Computed values

crystal & space group & method & lowest principal value of ρ_e-ph at 300 K from the r2SCAN functional [μΩ·cm] & maximum-to-minimum directional resistivity ratio from the r²SCAN functional & electrical resistivity due to phonon scattering at 77 K, calculated with Ziman's formula and the r2SCAN functional [μΩ·cm] & r2SCAN relative temperature coefficient of the electron-phonon resistivity, d(ln ρ)/dT, at 300 K [% per K] & Drude relaxation time at 300 K (r2SCAN) [fs] & intraband plasma energy at the r2SCAN level [eV] \\
\hline
K1 O1 Rb6 & #15 & DFT-r2SCAN & 14.17 & 1.14 & 3.34 & 0.342 & 43.7 & 2.74 \\